rutile F2Mg, P at the F position
functional: r2SCAN meta-GGA
distance from the P atom to its nearest neighbour, F (charge +1): 1.78 Å
displacement of the P atom from the lattice site (charge +1): 0.83 Å
distance from the P atom to its nearest neighbour, Mg (charge -1): 2.26 Å
displacement of the P atom from the lattice site (charge -1): 0.30 Å
distance from the P atom to its nearest neighbour, Mg (charge -2): 2.31 Å
displacement of the P atom from the lattice site (charge -2): 1.12 Å